Calculated properties

## HfO2:Sc (Pca2₁, 12.5% cation-site substitution, 3.12% of O sites vacant for charge balance), (111) film at +2% biaxial strain, one quasi-random Hf28Sc4O62 cell, uniform polarization reversal with the polar and spacer layers swapping roles
HSE06 on r2SCAN+rVV10 geometries results
remark: not checked against measurements
barrier height for polarization switching: 47.4 meV per formula unit

## polar orthorhombic (Pca21) ZrO2 with Sc on 3.12% of the cation sites and H on 1.56% of the anion sites, stress-free, one quasi-random Zr31ScO63H cell, uniform polarization reversal through the tetragonal structure
r²SCAN results
remark: not checked against measurements
barrier height for polarization switching: 40.5 meV per formula unit
ΔE between final and initial polarization states, E_final − E_initial, with dopants kept on their original sites: 3.1 meV per formula unit
c-axis spontaneous polarization, half the polarization change on switching: 50.5 μC/cm²

## wurtzite AlN with Ca on 8.33% of the cation sites and Hf on 8.33% of the cation sites, (0001) film at -1% biaxial strain, one quasi-random Al40Ca4Hf4N48 cell, lowest unconstrained path found for polarization reversal in 48 formula units
HSE06 on r2SCAN+rVV10 geometries results
remark: not checked against measurements
barrier height for polarization switching: 71.6 meV per formula unit

## AlN (wurtzite, overall cation-site occupancy: Mg 12.5%, Zr 12.5%, dopants only in every other basal plane), stress-free, Al36Mg6Zr6N48 cell, lowest unconstrained path found for polarization reversal in 48 formula units
r²SCAN results
remark: not checked against measurements
barrier height for polarization switching: 73.9 meV per formula unit

## cation-codoped polar orthorhombic Hf0.5Zr0.5O2 containing La (3.12% of cation sites) and P (3.12% of cation sites), stress-free, one quasi-random Hf15Zr15LaPO64 cell, uniform polarization reversal with oxygen crossing the cation planes, through Pbcm
DFT-LDA results
remark: not checked against measurements
barrier height for polarization switching: 151.3 meV per formula unit
ΔE between final and initial polarization states, E_final − E_initial, with dopants kept on their original sites: 9.9 meV per formula unit
c-axis spontaneous polarization, half the polarization change on switching: 72.6 μC/cm²

## wurtzite Al0.75Sc0.25N with Ca on 2.08% of the cation sites and O on 2.08% of the anion sites, stress-free, one quasi-random Al35Sc12CaN47O cell, uniform polarization reversal through the layered hexagonal structure
HSE06 on r2SCAN+rVV10 geometries results
remark: not checked against measurements
barrier height for polarization switching: 126.1 meV per formula unit

## polar orthorhombic (Pca21) HfO2 with N on 1.56% of the anion sites and F on 1.56% of the anion sites, stress-free, Hf32O62NF cell, lowest unconstrained path found for polarization reversal in 32 formula units
r²SCAN results
remark: not checked against measurements
barrier height for polarization switching: 63.1 meV per formula unit

## ZnO (wurtzite), Li content 25% and Al content 25% of cation sites, stress-free, one quasi-random Zn24Li12Al12O48 cell, uniform polarization reversal through the layered hexagonal structure
HSE06 on r2SCAN+rVV10 geometries results
remark: not checked against measurements
barrier height for polarization switching: 72.6 meV per formula unit

## wurtzite GaN with Li on 4.17% of the cation sites and Hf on 8.33% of the cation sites, stress-free, one quasi-random Ga42Hf4Li2N48 cell, uniform polarization reversal through the layered hexagonal structure
r²SCAN results
remark: not checked against measurements
barrier height for polarization switching: 374.5 meV per formula unit
ΔE between final and initial polarization states, E_final − E_initial, with dopants kept on their original sites: -0.2 meV per formula unit
c-axis spontaneous polarization, half the polarization change on switching: 129.0 μC/cm²

## AlN (wurtzite), Sr content 8.33% and Sn content 8.33% of cation sites, stress-free, one quasi-random Al40Sr4Sn4N48 cell, uniform polarization reversal through the layered hexagonal structure
DFT-LDA results
remark: not checked against measurements
barrier height for polarization switching: 265.7 meV per formula unit
ΔE between final and initial polarization states, E_final − E_initial, with dopants kept on their original sites: 11.0 meV per formula unit
c-axis spontaneous polarization, half the polarization change on switching: 127.9 μC/cm²

## wurtzite AlN with Mg on 8.33% of the cation sites and Si on 8.33% of the cation sites, (0001) film at +1% biaxial strain, one quasi-random Al40Mg4Si4N48 cell, uniform polarization reversal through the layered hexagonal structure
r²SCAN results
remark: not checked against measurements
barrier height for polarization switching: 353.6 meV per formula unit
ΔE between final and initial polarization states, E_final − E_initial, with dopants kept on their original sites: 2.2 meV per formula unit
c-axis spontaneous polarization, half the polarization change on switching: 130.3 μC/cm²

## polar Pca2₁ orthorhombic Hf0.5Zr0.5O2, (011) film at 0% biaxial strain, one quasi-random Hf16Zr16O64 cell, uniform polarization reversal through the tetragonal structure
r²SCAN results
remark: not checked against measurements
barrier height for polarization switching: 62.3 meV per formula unit
c-axis spontaneous polarization, half the polarization change on switching: 52.0 μC/cm²

## GaN (wurtzite), Mg content 8.33% and Si content 8.33% of cation sites, (0001) film at +2% biaxial strain, one quasi-random Ga40Mg4Si4N48 cell, uniform polarization reversal through the layered hexagonal structure
r2SCAN+rVV10 results
remark: not checked against measurements
barrier height for polarization switching: 444.7 meV per formula unit
ΔE between final and initial polarization states, E_final − E_initial, with dopants kept on their original sites: 2.1 meV per formula unit
c-axis spontaneous polarization, half the polarization change on switching: 127.3 μC/cm²

## AlN (wurtzite), Ga content 12.5% and Gd content 12.5% of cation sites, stress-free, one quasi-random Al36Ga6Gd6N48 cell, uniform polarization reversal through the layered hexagonal structure
GGA-PBEsol results
remark: not checked against measurements
barrier height for polarization switching: 224.2 meV per formula unit
ΔE between final and initial polarization states, E_final − E_initial, with dopants kept on their original sites: -1.2 meV per formula unit

## wurtzite Al0.75Sc0.25N with P on 4.17% of the anion sites, stress-free, one quasi-random Al36Sc12P2N46 cell, uniform polarization reversal through the layered hexagonal structure
r2SCAN+rVV10 results
remark: not checked against measurements
barrier height for polarization switching: 188.2 meV per formula unit
ΔE between final and initial polarization states, E_final − E_initial, with dopants kept on their original sites: 37.3 meV per formula unit
c-axis spontaneous polarization, half the polarization change on switching: 112.0 μC/cm²

## wurtzite GaN with Ca on 16.7% of the cation sites and Si on 16.7% of the cation sites, (0001) film at 0% biaxial strain, one quasi-random Ga32Ca8Si8N48 cell, uniform polarization reversal through the layered hexagonal structure
DFT-LDA results
remark: not checked against measurements
barrier height for polarization switching: 491.7 meV per formula unit
ΔE between final and initial polarization states, E_final − E_initial, with dopants kept on their original sites: -2.5 meV per formula unit
c-axis spontaneous polarization, half the polarization change on switching: 129.6 μC/cm²